## Ag₄LaMg₅ (space group P4/mmm), Agᵢ⁰, 40-atom simulation cell, with respect to the elemental phases
r2SCAN+D3(BJ)-ATM results
formation energy: 0.76 eV

## AlIn₃Sb₄ (space group P3m1), V_Sb⁰ (site 4 of 4), 32-atom simulation cell, with respect to the elemental phases
r²SCAN results
formation energy: 2.69 eV

## PdSe₆Ta₂ (space group C2/m), Pd_Se⁰ (site 3 of 3), 27-atom simulation cell, with respect to the elemental phases
HSE results
remark: doubtful: it includes the strain energy of another functional's geometry
formation energy: 1.14 eV

## Al₂AsGa₂P₃ (space group Pm), V_P⁰ (site 3 of 3), 32-atom simulation cell, with respect to the elemental phases
DFT-LDA results
remark: doubtful: it includes the strain energy of another functional's geometry
formation energy: 3.89 eV

## Ni₂P₂Sc (space group P-3m1), Pᵢ⁰, 30-atom simulation cell, with respect to the elemental phases
r2SCAN+rVV10 results
formation energy: 1.59 eV

## Al₄LaY₅ (space group P4/mmm), V_Al⁰ (site 1 of 2), 40-atom simulation cell, with respect to the elemental phases
HSE results
remark: doubtful: it includes the strain energy of another functional's geometry
formation energy: 1.30 eV

## AlCoTi (space group Cmcm), Ti_Al⁰, 36-atom simulation cell, with respect to the elemental phases
BEEF-vdW results
remark: doubtful: it includes the strain energy of another functional's geometry
formation energy: 0.92 eV

## B₃Ca₄LuO₁₀ (space group Cm), V_O⁰ (site 4 of 6), 36-atom simulation cell, with respect to the elemental phases
HSE results
formation energy: 6.46 eV

## Sr3HfNb2O9 (space group P4/mmm), neutral Sr vacancy (site 2 of 2), 30-atom cell, from the pure elements
PET-OMAD-S (machine-learned potential) results
formation energy: 2.48 eV

## Sr2TiAlO6 (space group Fm-3m), neutral Sr vacancy, 40-atom cell, from the pure elements
r2SCAN+rVV10 results
remark: doubtful: it includes the strain energy of another functional's geometry
formation energy: 10.28 eV

## Ir₃Ru₃W₂ (space group Pm), V_Ir⁰ (site 2 of 3), 32-atom simulation cell, with respect to the elemental phases
HSE results
remark: doubtful: it includes the strain energy of another functional's geometry
formation energy: 4.37 eV

## SSe₂Sr₃ (space group Immm), V_S⁰, 30-atom simulation cell, with respect to the elemental phases
PBEsol+D3 results
remark: doubtful: it includes the strain energy of another functional's geometry
formation energy: 5.53 eV

## BiMgO₃ (space group R-3), Liᵢ⁰, 70-atom simulation cell, with respect to the elemental phases
r2SCAN+D3(BJ)-ATM results
remark: doubtful: this method may have relaxed the cell to another structure than the given one
formation energy: -2.28 eV

## Pd₃Pt₅ (space group R-3m), V_Pd⁰, 32-atom simulation cell, Pd-rich chemical potentials
vdW-DF-C09 results
remark: doubtful: it includes the strain energy of another functional's geometry
formation energy: 1.53 eV

## Al₄Ir₂NiRh (space group P4mm), Ir_Ni⁰, 32-atom simulation cell, with respect to the elemental phases
TM results
remark: doubtful: it includes the strain energy of another functional's geometry
formation energy: -0.54 eV

## Hg₂SSe (space group I-42d), Hgᵢ⁰, 32-atom simulation cell, with respect to the elemental phases
DFT-LDA results
remark: doubtful: it includes the strain energy of another functional's geometry
formation energy: 1.84 eV